Simulation summary

With DFT-LDA, we obtain for TaIr3(0001) (space group R-3m) (4.5 Å thick film) a calculated bandgap of 0.00 eV.
Calculations on RhAsS(100) (space group Pmn2_1) (9.1 Å thick film) with DFT-LDA yield an electron work function of 5.29 eV.